DFT results

crystal	space group	system	theory	remark	result
MgScCu2Ga2	P-3m1	(11-20) surface, 8.5 Å film	HSE06	-	vacuum work function 4.16 eV
HgS$_3$Zn$_2$	-	(11$\bar{2}$0) slab, about 8 Å thick (on the ordered crystal's own axes), with Te for the outermost S	LDA	-	VBM depth below vacuum 5.84 eV
Au$_4$SbSr	F$\bar{4}$3m, cubic	-	r²SCAN	-	cell parameter a 8.047 Å
Mg$_4$Sr	I4/m, tetragonal	(101) surface plane, 12.8 Å film	PBEsol	-	vacuum work function 3.48 eV
Co$_4$Ge$_3$SiV$_2$	Amm2, orthorhombic	-	r²SCAN	-	net magnetic moment μ 0.59 Bohr magnetons per atom
Fe$_8$Pt	I4/mmm, tetragonal	(100) surface plane, 12.8 Å film	HISS	-	vacuum work function 3.79 eV
FNa$_3$Te	Pm$\bar{3}$m, cubic	S$_\text{Te}$, 1 in 8	PBEsol	-	median of the energy distribution of optical transitions 5.267 eV
orthorhombic bismuth metasilicate	Cmc2$_1$, orthorhombic	S$_\text{O}$ (1-fold site), 1 in 20	HSE06	-	computed max. energy gap near E$_F$ 3.568 eV; computed HOMO-LUMO gap 3.568 eV
LaSSeY	R3m, rhombohedral	v$_\text{Se}^{0}$, 28-atom cell, from the pure elements	r2SCAN+SOC	-	defect formation energy 4.67 eV
Fe$_4$Mn	R$\bar{3}$m, rhombohedral	(0001) surface plane, 12.1 Å film	r²SCAN	-	surface energy per unit area 2.88 J/m²
ordered Al$_{0.75}$Ga$_{0.25}$B$_2$	Fmmm, orthorhombic	-	PET-OMAD-S (machine-learned potential)	-	ΔE$_{mix}$ vs. P6/mmm AlB$_2$ and P6/mmm GaB$_2$ 19.26 meV atom⁻¹
Fe6Ga2N	P4/mmm	S substituting for N, 1 in 4	r²SCAN	-	electronic DOS in a window of about ±0.4 eV centered on the Fermi energy 0.564 states/eV per atom; spin polarization around the Fermi energy -51.98 %; total spin moment per cell 59.97 μ_B; highest spin moment of any atom 2.788 μ_B
Tl5BiTe4	-	(110) film, about 9 Å thick (on the ordered crystal's own axes), with Rb for the outermost Tl	PBEsol	-	electron affinity (EA) 2.83 eV
AgAl$_5$Ti$_4$	P4/mmm, tetragonal	-	EAM (force field)	without LO-TO splitting	highest phonon wavenumber at q = 0 (without LO–TO splitting) 285 cm-1
ordered In$_{0.5}$Ga$_{0.5}$As	Pmc2$_1$, orthorhombic	v$_\text{Ga}^{0}$, 32-atom cell, from the pure elements	r2SCAN+D3(BJ)	-	defect formation energy 3.66 eV
As$_2$Ru$_3$	P$\bar{3}$m1, trigonal	-	SevenNet-0 (machine-learned potential)	doubtful: it relaxed to a cell whose proportions differ from the given one's by over 8%	average volume per atom 15.7 Å³/atom